DFT results

crystal  symmetry  system  theory  energy of substitution [eV]
Ti3InN  Pm-3m  Bi substituting for In, 1 in 8  PET-OMat-S (machine-learned potential)  0.95
La6IrCo  R-3  Ru-for-Co substitution, 1 out of 4  DFT (r2SCAN)  -0.97
ZrPtS3Se  P3m1  Sb-for-S substitution (site 3 of 3), 1 out of 12  MACE-MPA-0+D3(BJ) (machine-learned potential)  2.15
3R-MoS2  R3m  Y-for-Mo substitution, 1 out of 12  rVV10  0.29